Calculated properties

[r2SCAN meta-GGA] Pt₂Mo₅Ta (P4̄m2): density ρ = 13.80 g cm⁻³, mean NN distance = 2.559 angstrom, unit-cell parameter a = 4.995 angstrom, lattice constant c = 5.067 angstrom, average distance from the Ta site to its 14 nearest neighbors = 2.921 angstrom
[DFT (PBEsol)] B1 CaS, +1.6% biaxial strain in the (001) plane: density ρ = 2.612 g cm⁻³, mean NN distance = 2.801 angstrom, smallest first-neighbour distance of sulfur = 2.801 angstrom, maximum first-shell bond length around sulfur = 2.861 angstrom, perpendicular strain ε_⊥ along the (001) normal = -0.522 % [experiment: unstrained CaS (oldhamite, Fm-3m): density = 2.58 g/cm³ (298 K)]
[DFT (PBEsol)] zincblende ZnO, -1.2% uniaxial strain along [110]: density ρ = 5.754 g cm⁻³, mean NN distance = 1.968 angstrom, smallest first-neighbour distance of zinc = 1.968 angstrom, maximum first-shell bond length around zinc = 1.969 angstrom, mean transverse strain ε_trans = 0.448 % [experiment: unstrained ZnO (P63mc): density = 5.6 g/cm³ (pigment)]
[DFT (PBEsol)] CsCl-type ScMg: density ρ = 2.543 g cm⁻³, mean NN distance = 3.085 angstrom, unit-cell parameter a = 3.563 angstrom, average distance from the Sc site to its 8 nearest neighbors = 3.085 angstrom [experiment: a = 3.597 Å (CsCl type, stoichiometric composition)]
[DFT (PBEsol)] SnPbCdSe₃ (P3m1): density ρ = 7.278 g cm⁻³, mean NN distance = 2.916 angstrom, unit-cell parameter a = 4.187 angstrom, lattice constant c = 10.15 angstrom, average distance from the Cd site to its 6 nearest neighbors = 2.850 angstrom
[DFT (PBEsol)] B₃AlN₄ (P3m1): density ρ = 3.426 g cm⁻³, mean NN distance = 1.584 angstrom, unit-cell parameter a = 2.689 angstrom, lattice constant c = 8.932 angstrom, average distance from the B site to its 4 nearest neighbors = 1.617 angstrom
[DFT (PBEsol)] CuAgIrRh (P3m1): density ρ = 13.84 g cm⁻³, mean NN distance = 2.644 angstrom, unit-cell parameter a = 2.699 angstrom, lattice constant c = 8.874 angstrom, average distance from the Rh site to its 12 nearest neighbors = 2.664 angstrom
[DFT (PBEsol)] Cu (Fm-3m), -2.25% biaxial strain in the (001) plane: density ρ = 9.495 g cm⁻³, mean NN distance = 2.462 angstrom, smallest first-neighbour distance of copper = 2.462 angstrom, maximum first-shell bond length around copper = 2.528 angstrom, perpendicular strain ε_⊥ along the (001) normal = 2.912 % [experiment: unstrained Cu (cubic, Fm-3m): density = 8.93 g/cm³ (298 K)]
[DFT (PBEsol)] Li5Zr2 (R-3m): density ρ = 2.685 g cm⁻³, mean NN distance = 2.707 angstrom, unit-cell parameter a = 4.790 angstrom, lattice constant c = 20.28 angstrom, average distance from the Zr site to its 14 nearest neighbors = 3.096 angstrom
[DFT (PBEsol)] W2AgPt (Pmm2): density ρ = 18.08 g cm⁻³, mean NN distance = 2.726 angstrom, unit-cell parameter a = 2.726 angstrom, b = 4.520 angstrom, lattice constant c = 5.000 angstrom, average distance from the Ag site to its 12 nearest neighbors = 2.798 angstrom
[DFT (PBEsol)] TiMo2 (I4/mmm): density ρ = 8.660 g cm⁻³, mean NN distance = 2.678 angstrom, unit-cell parameter a = 3.112 angstrom, lattice constant c = 9.496 angstrom, average distance from the Ti site to its 8 nearest neighbors = 2.745 angstrom
[r2SCAN meta-GGA] BP (P-6m2): density ρ = 3.342 g cm⁻³, mean NN distance = 2.183 angstrom, unit-cell parameter a = 3.022 angstrom, lattice constant c = 2.625 angstrom, shortest interatomic distance involving B = 2.183 angstrom [experiment: BP (zincblende, F-43m): density = 2.94 g/cm³]
[DFT (PBEsol)] WTa (P4/nmm), 4 + 4 superlattice: density ρ = 18.28 g cm⁻³, mean NN distance = 2.766 angstrom, unit-cell parameter a = 3.197 angstrom, lattice constant c = 12.97 angstrom, average distance from W to its 8 nearest neighbors = 2.752 angstrom, average distance from Ta to its 8 nearest neighbors = 2.813 angstrom
[DFT (PBEsol)] Nb₂HfC (P6₃/mmc): density ρ = 9.910 g cm⁻³, mean NN distance = 2.410 angstrom, unit-cell parameter a = 3.107 angstrom, lattice constant c = 15.09 angstrom, average distance from the Hf site to its 12 nearest neighbors = 3.106 angstrom
[DFT (PBEsol)] YInScN₃ (P3m1): density ρ = 6.372 g cm⁻³, mean NN distance = 2.304 angstrom, unit-cell parameter a = 3.319 angstrom, lattice constant c = 7.942 angstrom, average distance from the Y site to its 6 nearest neighbors = 2.369 angstrom
[DFT (PBEsol)] Ta₂Si (P3̄m1): density ρ = 12.58 g cm⁻³, mean NN distance = 2.550 angstrom, unit-cell parameter a = 3.290 angstrom, lattice constant c = 5.492 angstrom, average distance from the Si site to its 6 nearest neighbors = 2.550 angstrom [experiment: Ta2Si (I4/mcm): density = 13.54 g/cm³ (X-ray)]